Calculated properties

Q: What does DFT (PBE) give for rutile TiO2 (P42/mnm) (-2% uniaxial strain along [001])?
A: The energy difference ΔE with respect to the unstrained lattice is 5.210 meV/atom and the uniaxial stress σ (positive in tension) is -7.870 GPa.

Q: What does LAK give for Mn2ZrTiO6 (R3) (+1.5% biaxial strain in the (0001) plane, other dimensions held) (remark: doubtful: it includes the strain energy of another functional's geometry)?
A: The energy difference ΔE with respect to the unstrained lattice is -29.39 meV/atom.

Task: estimate the EAM (force field) result for CoAgCu2 (Pmm2) (-0.8% uniaxial strain along [001]).
Answer: energy difference ΔE with respect to the unstrained lattice 0.205 meV/atom and uniaxial stress σ (positive in tension) -0.640 GPa

Q: What does PET-OMAD-S (machine-learned potential) give for TaVN2 (Pmm2) (-1% uniaxial strain along [100])?
A: The energy difference ΔE with respect to the unstrained lattice is 2.112 meV/atom and the uniaxial stress σ (positive in tension) is -7.139 GPa.